oxygen on a monolayer of Ag on Au on Ag(111) at +10% strain; PET-MAD (a learned potential); O adsorption energy at 1/4 ML -1.83 eV; O adsorption energy from 1/4 to 1/2 ML -0.844 eV; O adsorption energy from 1/2 to 1 ML 0.27 eV; upright O vibration at 1/4 ML 295 cm⁻¹